Calculated properties

Formula	Space group	System	Theory	Remark	Formation energy E_f [eV]
TiS2	P-3m1	neutral Ti interstitial, 27-atom cell, Ti-rich	PBE+D3(BJ)	-	-3.00
tetragonal CuCoAl2 intermetallic	No. 123	Cu_Al⁰ defect, 32-atom cell, chemical potentials of the pure elements	DFT (LDA)	-	0.95
rhombohedral Ge9Si	No. 160	V_Ge⁰ defect (site 1 of 9), supercell of 30 atoms, under silicon-rich conditions	DFT-PBE	doubtful: it includes the strain energy of another functional's geometry	1.89
hexagonal CaCu5 intermetallic	No. 191	V_Ca⁰ defect, supercell of 36 atoms, under calcium-rich conditions	PET-OMAD-S (machine-learned potential)	-	2.61
orthorhombic InS	-	V_In⁰ defect, supercell of 32 atoms, under indium-rich conditions	DFT-PBE	doubtful: it includes the strain energy of another functional's geometry	2.96
tetragonal Bi2O2Se	No. 139	Cu_i⁰ defect, 25-atom cell, chemical potentials of the pure elements	SevenNet-0 (machine-learned potential)	-	1.05
Zr3C2	R-3c	neutral C vacancy, 30-atom cell, C-rich	DFT-r2SCAN	-	1.75
rhombohedral Si5C2Ge3	No. 160	H_i⁰ defect, 30-atom cell, chemical potentials of the pure elements	revPBE	doubtful: it includes the strain energy of another functional's geometry	0.21